Simulation summary

We ran r²SCAN shifted to the HSE06 gap on Bi1 Gd1 O8 V2 [I-4m2] and found that its threshold energy for direct absorption of 1 per micrometer is 4.47 eV, its calculated absorption onset relative to the band gap is 0.36 eV, its threshold energy for direct absorption of 10 per micrometer is 4.49 eV, its direct optical absorption coefficient α at λ = 589 nm is 0.00 per μm and its ideal solar cell efficiency for a 0.5 μm thick absorber with direct absorption only is 0.0 %. When RbNa2CeCl6 [R3] is calculated with r²SCAN+U shifted to the HSE06 gap, the threshold energy for direct absorption of 1 per micrometer is 6.49 eV, the calculated absorption onset relative to the band gap is 1.62 eV, the threshold energy for direct absorption of 10 per micrometer is 7.77 eV, the direct optical absorption coefficient α at λ = 589 nm is 0.00 per μm and the ideal solar cell efficiency for a 0.5 μm thick absorber with direct absorption only is 0.0 %. We ran r²SCAN+rVV10 shifted to the HSE06 gap on C12H9ClN2O2Ru [P-1] and found that its threshold energy for direct absorption of 1 per micrometer is 3.55 eV, its calculated absorption onset relative to the band gap is 0.07 eV, its threshold energy for direct absorption of 10 per micrometer is 3.67 eV, its direct optical absorption coefficient α at λ = 589 nm is 0.00 per μm and its ideal solar cell efficiency for a 0.5 μm thick absorber with direct absorption only is 1.0 %. When C1 O3 Tl2 [C2/m] is calculated with r²SCAN+rVV10 shifted to the HSE06 gap, the threshold energy for direct absorption of 1 per micrometer is 4.01 eV, the calculated absorption onset relative to the band gap is 0.42 eV, the threshold energy for direct absorption of 10 per micrometer is 4.20 eV, the direct optical absorption coefficient α at λ = 589 nm is 0.00 per μm and the ideal solar cell efficiency for a 0.5 μm thick absorber with direct absorption only is 0.0 %. We ran r²SCAN+rVV10 shifted to the HSE06 gap on C22H18N4O6 [P-1] and found that its threshold energy for direct absorption of 1 per micrometer is 3.21 eV, its calculated absorption onset relative to the band gap is 0.33 eV, its threshold energy for direct absorption of 10 per micrometer is 3.39 eV, its direct optical absorption coefficient α at λ = 589 nm is 0.00 per μm and its ideal solar cell efficiency for a 0.5 μm thick absorber with direct absorption only is 2.5 %. When Li2 O7 P2 V1 [P-1] is calculated with r²SCAN+U shifted to the HSE06 gap, the threshold energy for direct absorption of 1 per micrometer is 5.70 eV, the calculated absorption onset relative to the band gap is 1.41 eV, the threshold energy for direct absorption of 10 per micrometer is 8.13 eV, the direct optical absorption coefficient α at λ = 589 nm is 0.00 per μm and the ideal solar cell efficiency for a 0.5 μm thick absorber with direct absorption only is 0.0 %. We ran r²SCAN shifted to the HSE06 gap + spin-orbit coupling on Be1 Cl3 Tl1 [C2/m] and found that its threshold energy for direct absorption of 1 per micrometer is 4.94 eV, its calculated absorption onset relative to the band gap is 0.39 eV, its threshold energy for direct absorption of 10 per micrometer is 5.26 eV, its direct optical absorption coefficient α at λ = 589 nm is 0.00 per μm and its ideal solar cell efficiency for a 0.5 μm thick absorber with direct absorption only is 0.0 %. We ran r²SCAN+U shifted to the HSE06 gap on double perovskite Ca2MnWO6 and found that its threshold energy for direct absorption of 1 per micrometer is 3.16 eV, its calculated absorption onset relative to the band gap is 0.09 eV, its threshold energy for direct absorption of 10 per micrometer is 3.39 eV, its direct optical absorption coefficient α at λ = 589 nm is 0.00 per μm and its ideal solar cell efficiency for a 0.5 μm thick absorber with direct absorption only is 3.1 %. We ran r²SCAN+rVV10 shifted to the HSE06 gap on Ag1 Cl8 Ga2 Na1 [P-3] and found that its threshold energy for direct absorption of 1 per micrometer is 5.13 eV, its calculated absorption onset relative to the band gap is 0.64 eV, its threshold energy for direct absorption of 10 per micrometer is 5.65 eV, its direct optical absorption coefficient α at λ = 589 nm is 0.00 per μm and its ideal solar cell efficiency for a 0.5 μm thick absorber with direct absorption only is 0.0 %. We ran r²SCAN shifted to the HSE06 gap on Rb2CdCr2O8·2H2O [P-1] and found that its threshold energy for direct absorption of 1 per micrometer is 4.30 eV, its calculated absorption onset relative to the band gap is 0.17 eV, its threshold energy for direct absorption of 10 per micrometer is 4.37 eV, its direct optical absorption coefficient α at λ = 589 nm is 0.00 per μm and its ideal solar cell efficiency for a 0.5 μm thick absorber with direct absorption only is 0.0 %. When Co1 Mg2 O8 Ta2 [C2/c] is calculated with r²SCAN+U shifted to the HSE06 gap, the threshold energy for direct absorption of 1 per micrometer is 4.59 eV, the calculated absorption onset relative to the band gap is 0.25 eV, the threshold energy for direct absorption of 10 per micrometer is 5.61 eV, the direct optical absorption coefficient α at λ = 589 nm is 0.00 per μm and the ideal solar cell efficiency for a 0.5 μm thick absorber with direct absorption only is 0.0 %. We ran r²SCAN+rVV10 shifted to the HSE06 gap on TlAg2ICl2 [P21/m] and found that its threshold energy for direct absorption of 1 per micrometer is 3.44 eV, its calculated absorption onset relative to the band gap is 0.17 eV, its threshold energy for direct absorption of 10 per micrometer is 3.78 eV, its direct optical absorption coefficient α at λ = 589 nm is 0.00 per μm and its ideal solar cell efficiency for a 0.5 μm thick absorber with direct absorption only is 1.7 %.